Q: What does r²SCAN give for monoclinic Al8Mo2W (space group C2/m, #12)?
A: The N(EF) including spin-orbit coupling is 0.05 per eV per atom.

Task: estimate the r²SCAN result for hexagonal Ca10V3O24P3F2 (space group P-6, #174).
Answer: electron effective mass along [001] 31 m0

Task: estimate the r²SCAN result for tetragonal Pd2IrZr (space group P4/mmm, #123).
Answer: N(EF) including spin-orbit coupling 0.72 per eV per atom

Task: estimate the r²SCAN result for AgGaGeS4 (space group P1).
Answer: effective electron mass at 5° to the a direction 0.36 m0, effective electron mass at 24° to the b* axis 0.58 m0 and electron mass 11° off the ab-plane normal 0.71 m0

Task: estimate the r2SCAN+U shifted to the HSE06 gap result for triclinic V9Sb7O32 (space group P-1, #2).
Answer: refractive index at 36° from [001] at a wavelength of 589 nm 1.09, 589 nm refractive index along an indicatrix axis inclined at 37° to a 2.04 and refractive index n for 589 nm light polarised nearly perpendicular to (010) 2.49

Q: What does r²SCAN give for orthorhombic K5AsO4F2 (space group Amm2, #38)?
A: The electron effective mass mn* (density of states) is 0.54 m0, the effective DOS Nc (T = 300 K) is 1e+19 cm^-3, the energy separation to the next conduction band is 2.02 eV, the mh* is 7.9 m0, the density of states effective mass of holes is 20 m0 and the Nv at 300 K is 2.3e+21 cm^-3.

Q: What does r2SCAN+rVV10 give for C12H14CoLiN10O2 (space group C2/c)?
A: The hole eff. mass (14° from bc-plane normal) is 7.1 m0, the effective hole mass parallel to b is 8.2 m0 and the hole band mass in a direction inclined at 14° to [001] is 18 m0.

Task: estimate the r²SCAN result for MoO(P2O7) (space group P21/c).
Answer: average Bader volume of Mo 8.8 Å^3, average Bader volume of P 2.9 Å^3 and average Bader volume of O 16.3 Å^3

Q: What does r²SCAN give for orthorhombic Hf2PrLiN4 (space group Cmcm, #63)?
A: The absolute value of the nuclear quadrupole coupling constant of hafnium is 824 MHz and the maximum hafnium nuclear quadrupole resonance (NQR) frequency is 164 MHz.

Q: What does r²SCAN give for tetragonal Mn2La2GeSi (space group P4mm, #99)?
A: The highest spin moment in any atom-centred sphere is 3.81 μ_B and the energy of the most stable non-altermagnetic spin configuration with respect to the most stable altermagnetic one is -5.5 meV per magnetic atom.

Task: estimate the r²SCAN result for orthorhombic Al8Ga2Hf (space group Immm, #71).
Answer: spectral reflectance R(λ) at 450 nm 68 %, spectral reflectance R(λ) at 550 nm 69 %, spectral reflectance R(λ) at 633 nm 68 % and spectral reflectance R(λ) at 650 nm 69 %

Task: estimate the r2SCAN+rVV10 result for C12H26N2O10 (space group P-1).
Answer: electron effective mass mn* (density of states) 8.1 m0, effective DOS Nc (T = 300 K) 5.8e+20 cm^-3, energy separation to the next conduction band 0.18 eV, density of states effective mass of holes 21 m0, Nv at 300 K 2.4e+21 cm^-3 and valence-band separation Ev1 − Ev2 0.08 eV

Task: estimate the r²SCAN result for K2InSi4O10(OH) (space group P21/m).
Answer: electron effective mass mn* (density of states) 0.50 m0, effective DOS Nc (T = 300 K) 8.9e+18 cm^-3, energy separation to the next conduction band 0.96 eV, mh* 8.2 m0, density of states effective mass of holes 6.0 m0 and Nv at 300 K 3.6e+20 cm^-3

Q: What does r²SCAN give for orthorhombic Ga5Ir2La (space group Immm, #71)?
A: The N(EF) including spin-orbit coupling is 0.39 per eV per atom.

Task: estimate the r²SCAN result for Au5Sb3 (space group P4/mmm).
Answer: n(Au 5d) per atom summed over filled states 9.7, EF-referenced center of mass of the occupied Au 5d partial DOS -4.33 eV, n(Sb 5s) per atom summed over filled states 1.8, EF-referenced center of mass of the occupied Sb 5s partial DOS -9.46 eV, n(Sb 5p) per atom summed over filled states 3.3 and EF-referenced center of mass of the occupied Sb 5p partial DOS -3.67 eV

Q: What does r2SCAN+rVV10 give for monoclinic Bi2AuPdBa (space group P21/m, #11)?
A: The atomic volume is 27.0 Å3/atom.